Task: estimate the r2SCANh result for CuTiS2 (R3m).
Answer: calculated energy band gap 0.70 eV

Q: What does r2SCAN give for scandium zirconium germanide (Sc2Zr3Ge5) (Cmcm)?
A: The magnetization M is 0.00 μB/atom.

Task: estimate the r2SCAN result for magnesium manganese titanium nitride (Mg3Mn2Ti5N10) (P-1).
Answer: K_0 193 GPa

Q: What does r2SCAN give for nickel bismuthide (Cmcm)?
A: The shear modulus μ is 32 GPa and the Young's modulus is 86 GPa.

Q: What does r2SCAN+rVV10 give for the (311) face of gallium aluminum arsenide (Ga7AlAs8) (F-43m)?
A: The surface energy σ is 1.05 J m-2.

Q: What does an optimally tuned hybrid with spin-orbit coupling give for H2ISc (P21/c)?
A: The calculated energy band gap is 3.66 eV.

Q: What does r2SCAN give for indium gallium sulfide (InGa5S6) (Cm)?
A: The formation energy is -0.75 eV per atom.

Task: estimate the r2SCAN result for AsGe8Sb2Te5Zr8 (Cmm2).
Answer: atomic volume 21.3 Å³ per atom

Task: estimate the r2SCAN+rVV10 result for the (0001) face of thallium protactinium oxide (TlPa3O8) (P63/mmc).
Answer: surface energy σ 0.37 J m-2

Q: What does r2SCAN+rVV10 give for lead(II) telluride (P63/mmc)?
A: The mass per unit volume is 6.56 g/cm^3, the E_compound − E_competing phases is 168 meV/atom and the cohesive energy is 3.10 eV per atom.
In the lab, PbTe (Fm-3m) shows a density of 8.2379 g/cm³ (single crystal, 303.2 K) and a cohesive energy of 465 kJ/mol (heats of formation).

Task: estimate the the study of a defect (r2SCAN+rVV10, against HSE06's band edges) result for a H_i center in nickel tungsten molybdenum sulfide (NiW4Mo3S14) (R3).
Answer: ΔH_f of the defect at E_F = E_VBM + E_g/2 in its most favorable growth limit 1.96 eV

Q: What does r2SCAN give for chromium manganese boride (CrMnB3) (Cmcm)?
A: The maximum local magnetic moment is 3.40 μB, the magnetization is 0.00 T, the abs(P(E_F)) is 0.00 % and the energy gain of the FM state over the most stable alternative spin configuration is -178.5 meV per magnetic atom.

Task: estimate the RPA, on RPBE's structures result for the (0001) face of Pt2Cu3 intermetallic (R-3m).
Answer: E_ads^RPA(CO) -0.74 eV

Task: estimate the r2SCAN result for FePt4Cd intermetallic (P4/mmm).
Answer: calculated energy band gap 0.00 eV

Q: What does r2SCAN+D4 give for V2WO8 (P-3m1)?
A: The mass per unit volume is 4.53 g/cm^3 and the E_compound − E_competing phases is 52 meV/atom.

Q: What does rev-vdW-DF2 give for As15BF79Li (P3m1)?
A: The atomic volume is 15.1 Å³ per atom.